First-principles data

| Formula | Symmetry | Case | Functional | Remark | Result |
|---|---|---|---|---|---|
| Cs2CdTiO4 | I-4 | - | mBJ | - | median energy of optical transitions 9.180 eV |
| CdAl4Sb4Se | Cm | - | B1WC | - | median energy of optical transitions 4.423 eV |
| KAlSeS | C2 | - | HSE06+BSE | - | median energy of optical transitions 6.414 eV |
| Cu2ZnZrSe4 | I-42m | - | r2SCAN | - | median energy of optical transitions 3.709 eV |
| LiRhSe2 | P-3m1 | neutral Ar interstitial, 36-atom cell | r2SCAN | - | median energy of optical transitions 2.388 eV |
| SrTaNO2 | Ima2 | - | SOGGA11-X | - | median energy of optical transitions 8.931 eV |
| thortveitite-type zinc pyrovanadate | - | - | HSE06 | - | median energy of optical transitions 7.115 eV |
| KNaCdPbS4 | C2 | - | PBEsol | doubtful: it relaxed to a cell whose proportions differ from the given one's by over 8% | median energy of optical transitions 4.793 eV |
| AgLiCdSiS4 | I-4 | - | PBEsol | - | median energy of optical transitions 5.832 eV |
| InSb2O4Br | P4/mmm | - | r2SCAN | - | median energy of optical transitions 5.987 eV |
| SnGeO3 | R-3 | - | HSE06 | - | median energy of optical transitions 8.181 eV |
| Ba3SiO5 (tribarium silicate) | P-43m | - | PBEsol | - | median energy of optical transitions 9.018 eV |
| Ba4Si3GeN8 | P-4 | - | r2SCAN50 | - | median energy of optical transitions 11.43 eV |
| Sb4SiSe4S4 | Imm2 | - | MN15-L | - | median energy of optical transitions 3.924 eV |
| NaSbSeS | P2/m | - | CAM-B3LYP | - | median energy of optical transitions 6.624 eV |
| AgLiCdSiSe2S2 | P1 | - | mBJ | - | median energy of optical transitions 6.889 eV |
| Lu4Sn3GeO14 | R-3m | - | PBEsol | - | median energy of optical transitions 8.680 eV; ΔE_mix vs. Fd-3m Lu2Sn2O7 and Fd-3m Lu2Ge2O7 3.277 meV per atom |
| CsTl3Cd2Ti2O8 | P-4 | - | HSE06 | - | median energy of optical transitions 7.853 eV |
| Li5AgO4 | C2/m | - | GW (G₀W₀@r2SCAN) | - | median energy of optical transitions 7.383 eV |
| SeO2 (selenium dioxide) | Pmc21 | - | rev-vdW-DF2 | doubtful: it relaxed to a cell whose proportions differ from the given one's by over 8% | median energy of optical transitions 6.246 eV |
| Al6N5P | R3 | - | PBEsol | - | median energy of optical transitions 6.906 eV |
| NaSbS2 | C2/m | - | optB88-vdW | - | median energy of optical transitions 3.531 eV |
| InGa4Sb5 | Imm2 | - | evGW0@r2SCAN | - | median energy of optical transitions 3.895 eV |
| Au2GeO3 | Cc | - | M05 | - | median energy of optical transitions 8.334 eV |
| CaPbMoO5 | Imm2 | - | HSE06 | - | median energy of optical transitions 7.807 eV |
| NaHS (sodium hydrosulfide) | Pmc21 | - | HSE06 | - | median energy of optical transitions 8.719 eV |
| Zn3TeSe2 | I212121 | - | EV93 | - | median energy of optical transitions 4.317 eV |
| HgZn4SSe4 | F222 | - | PBEsol | - | median energy of optical transitions 4.733 eV |
| GaAlInN3 | Cc | - | HLE16 | - | median energy of optical transitions 7.590 eV |
| ordered AgBTe0.5Se1.5 | P1 | - | GW (G₀W₀@PBE) | - | median energy of optical transitions 5.199 eV |
| Ga5AlN5As | P3 | - | TASK | - | median energy of optical transitions 7.671 eV |
| Na2ZrTeO6 | R-3 | - | PBEsol | - | median energy of optical transitions 8.193 eV |